Computed values

formula, space group, functional, density of states at the Fermi energy [per eV per atom]
NbNi12Zn3, P4/mmm, r2SCAN, 0.56
Sr2TiNbO6, "P4/mmm, No. 123", r²SCAN+U, 0.21
HfZrAu, "I4mm, No. 107", r2SCAN, 0.37
Zr4AlPN2, "P-6m2, No. 187", r2SCAN, 0.28
Ti4AsN3, P63/mmc, r2SCAN, 0.31
CaLa2MgN, "P4/mmm, No. 123", r²SCAN+rVV10, 0.84
CuAg9Au2, "P-1, No. 2", r2SCAN, 0.26
Fe2PtO, "C2, No. 5", r2SCAN, 0.30
Co3ZnAl4, "P4/mmm, No. 123", r2SCAN, 0.22
EuPtAl2Ge, I4mm, r2SCAN, 0.53
Y2V4Ga3C3, "C2/c, No. 15", r2SCAN, 0.59
Sc5CAs2, Pbam, r2SCAN, 0.57